DFT results

With HSE06, we obtain for ScSbGa2O6 (Pcc2) a ρ of 5.247 g/cm^3, a mean nearest-neighbor separation of 1.886 Å, an a-axis length of 4.880 Å, a lattice constant b of 5.227 Å, a cell length c of 9.979 Å and an average nearest-neighbor distance around Sc (CN = 6) of 2.172 Å.
Calculations on B2CSe (I-42d) with r2SCAN yield a ρ of 4.742 g/cm^3, a mean nearest-neighbor separation of 1.775 Å, an a-axis length of 4.322 Å, a cell length c of 8.443 Å and a mean distance d_avg of the 4 nearest atoms from the Se site of 2.094 Å.
With r2SCAN, we obtain for Cs2NaInBr5Cl (I4mm) a ρ of 4.096 g/cm^3, a mean nearest-neighbor separation of 2.900 Å, an a-axis length of 7.902 Å, a cell length c of 10.89 Å, an average nearest-neighbor distance around Cl (CN = 2) of 2.635 Å and an average nearest-neighbor distance around Br (CN = 2) of 2.799 Å.
Calculations on SnAs4Se7 (P-3m1) with r²SCAN+rVV10 yield a ρ of 5.700 g/cm^3, a mean nearest-neighbor separation of 2.701 Å, an a-axis length of 3.837 Å, a cell length c of 22.19 Å and a mean distance d_avg of the 6 nearest atoms from the As site of 2.724 Å.